DFT results

compound; space group; system; functional; remark; result; lab value
AgAuLaPd; Pmmm, no. 47; at the lattice parameters of LaRhPdAu; DFT (r2SCAN); -; "D(E) averaged from about 0.2 eV below to about 0.2 eV above EF 0.645 states/eV per atom; average electron speed at the Fermi level 4.519 10⁵ m/s; ħω_p (directional average) 5.149 eV; orientationally averaged ρλ figure of merit 11.60 10⁻¹⁶ Ω m²"; -
AgBaInPd; R3m, no. 160; -; DFT (PBEsol); -; enthalpy of formation -0.44 eV atom⁻¹; -
BaCa3O4; Cmmm; -; DFT (r2SCAN); -; cell volume per atom 15.8 Å3/atom; -
AgMgSr2; Amm2, no. 38; -; vdW-DF; -; enthalpy of formation -0.28 eV atom⁻¹; -
Bi2CaO6; P-31m, no. 162; -; hybrid DFT (HSE06); -; calculated electronic band gap 2.63 eV; -
F6MoSr; P312, no. 149; -0.8% isotropic strain within the (11-20) plane; mBJ; -; calculated electronic band gap 2.25 eV; -
In3Al4P4Bi3; R3m; -; DFT-LDA; -; enthalpy of formation -0.15 eV atom⁻¹; -
GeLa2MgO6; R-3, no. 148; uniaxial [11-20] strain of +3%; PET-OMAD-S (machine-learned potential); -; cell volume per atom 12.1 Å3/atom; -
AsCsS2; R-3m, no. 166; -; DFT-LDA; -; calculated Eg (direct) 1.495 eV; -
Cd3MgS3Se; P3m1, no. 156; biaxially strained by +2.4% in the (0001) plane, cell otherwise fixed; DFT (r2SCAN); -; "frequency of the lowest Γ-point optical mode (negative values denote imaginary frequencies) 34.98 cm⁻¹; relative permittivity εr (electronic contribution, averaged over directions) 5.163; mean long-wavelength refractive index 2.272"; -
GaH4Rb; F-43m, no. 216; -; DFT (r2SCAN); -; "lattice parameter a 7.550 Å; calculated density 2.458 g/cm³; average nearest-neighbour interatomic distance 1.841 Å; shortest Rb–X distance (X in the first shell) 3.140 Å; longest center-to-vertex distance in the Rb coordination polyhedron 3.140 Å"; -
Ca4ZnSe5; I-4m2; -; DFT (r2SCAN); -; "calculated density 3.181 g/cm³; average nearest-neighbour interatomic distance 2.739 Å; lattice parameter a 4.443 Å; c-axis length 32.83 Å; ⟨dNN⟩ (Ca site, 4-fold coordination) 2.823 Å"; -
Ca2MgNSb; P4/mmm, no. 123; -; optPBE-vdW; -; frequency of the lowest Γ-point optical mode (negative values denote imaginary frequencies) 75.97 cm⁻¹; -
MAX-phase AlNTi2; -; -; DFT (PBEsol); -; "ab-plane electron-phonon resistivity at room temperature 16.43 μΩ-cm; ρph(300 K) along c 22.33 μΩ-cm; λ 0.266; electron mean free path λ (300 K) 8.580 nm"; resistivity = 25 μΩ cm (MAX phase, 300 K, residual resistivity ratio 8.5), resistivity = 34.3 μΩ cm (211 MAX phase, 300 K, sample b, residual resistivity ratio 2.8)
NaNbO2; P6_3/mmc, no. 194; -; DFT (PBEsol); without LO-TO splitting; ω_max(Γ) 684 cm⁻¹; -
ordered CdS0.2Se0.8; I-4, no. 82; -; PBEsol+D3(BJ); -; calculated electronic band gap 0.53 eV; -
MgNi2AsP; Fmm2; -; optB86b-vdW; -; calculated electronic band gap 0.00 eV; -
Cl4FeLi; I-4, no. 82; -; PBEsol+SOC; -; net magnetic moment μ 0.83 μ_B/atom; -
WC-type molybdenum monocarbide; -; +3% isotropic strain within the (10-10) plane; DFT-LDA; without LO-TO splitting; ω_max(Γ) 582 cm⁻¹; -
platinum monoboride; C2/m, no. 12; -; DFT (PBEsol); -; D(E) averaged from about 0.4 eV below to about 0.4 eV above EF 0.264 states/eV per atom; -
ZrSnC2; P3m1; -; DFT (PBEsol); -; cell volume per atom 16.0 Å3/atom; -
CSi3; Cmcm, no. 63; -; SCAN+rVV10; -; D(E) averaged from about 0.2 eV below to about 0.2 eV above EF 0.086 states/eV per atom; -
Ti2WAu; Ama2; -; PET-OMAD-S (machine-learned potential); -; "Hill-averaged shear modulus GH 75.44 GPa; VRH-averaged elastic modulus E 197.9 GPa; Poisson's ratio νH in the Hill approximation 0.312; longitudinal wave speed cL in a polycrystal 4.698 km s⁻¹; S-wave velocity of the polycrystalline material 2.456 km s⁻¹; Debye temperature from elastic constants 325.9 K"; -
InAl4N5; I-4; -; PET-OMAD-S (machine-learned potential); -; "frequency of the lowest Γ-point optical mode (negative values denote imaginary frequencies) 189.7 cm⁻¹; direction-averaged lattice contribution to the thermal conductivity at room temperature 68.76 W/m-K; lattice thermal conductivity κ⊥ (normal to c) at room temperature 72.12 W/m-K; κph ∥ c at room temperature 62.06 W/m-K; directionally averaged lattice thermal conductivity at room temperature without isotope scattering 68.97 W/m-K"; -